1. ordered In0.5Ga0.5S, two-dimensional (2D) nanosheet, ε_biax = -2% in plane: DFT-PBEsol E_strained − E_unstrained 7.702 meV atom⁻¹, mean normal membrane stress (tension positive) -2.050 N/m
2. HfZrSe4 (space group C2/m), +4.5% shear strain between [010] and [001]: PBE+D3(BJ) E_strained − E_unstrained 7.121 meV atom⁻¹, shear stress component 2.076 GPa
3. monoclinic GeMgN4Sn2 (space group C2, No. 5), strained +3% in shear between [001] and [010]: r2SCAN+rVV10 E_strained − E_unstrained 1.641 meV atom⁻¹, shear stress component 1.191 GPa
4. BiSb3Se2Te4, two-dimensional (2D) nanosheet, uniaxial strain of +0.8% in the sheet plane, transverse to the shortest primitive vector: DFT-PBEsol E_strained − E_unstrained 0.271 meV atom⁻¹, 2D uniaxial stress σ (positive in tension) 0.484 N/m